PBEsol gives the band of the O-H stretch of weakly hydrogen-bonded OH bonded to Si (one mode per cell) at the reacting site after the step O-HfCl3* + MeNH2 → O-HfCl2(NHMe)* + HCl (earlier: HfCl4 binds at O-H and loses Cl as HCl) on α-cristobalite SiO2(101) with a single-silanol density of 4.9 nm⁻² (slab model with a cell area of 1.6 nm²) (remark: another conformer than in r2SCAN+rVV10; the product may have lower forms) a mean length of the stretching bonds of 0.972 Å.